First-principles data

GGA-PBE predicts that PaRu3 (Pm-3m) has a magnetic moment of 0.00 μB per atom. r2SCAN+rVV10 predicts that LiCu2I3 (P3m1) has a magnetic moment of 0.00 μB per atom.